Calculated properties

compound & space group & case & method & remark & initial-state Sc 2p binding-energy shift from the perfect crystal (one atom 2.5 Å from the defect's centre, the lower in value of 2 sorts there) [eV] & initial-state Sc 2p binding-energy shift from the perfect crystal (one atom 2.5 Å from the defect's centre, the higher in value of 2 sorts there) [eV] & initial-state Sc 2p binding-energy shift from the perfect crystal (one atom 2.9 Å from the defect's centre) [eV] & initial-state Sc 2p binding-energy shift from the perfect crystal (one atom 3.2 Å from the defect's centre) [eV] & initial-state Sc 2p binding-energy shift from the perfect crystal (one atom 3.5 Å from the defect's centre) [eV] & initial-state Sc 2p binding-energy shift from the perfect crystal (mean over 2 atoms 4.1 Å from the defect's centre) [eV] \\
\hline
cubic scandium sesquioxide & Ia3̄ & (V_Sc + F_O) complex, charge state -2, at the Sc site with 6 O neighbors at 2.12 Å & DFT (r2SCAN) & such values missed their lab check, which had only other elements & -0.48 & -0.30 & -0.17 & -0.74 & -0.75 & -0.79 \\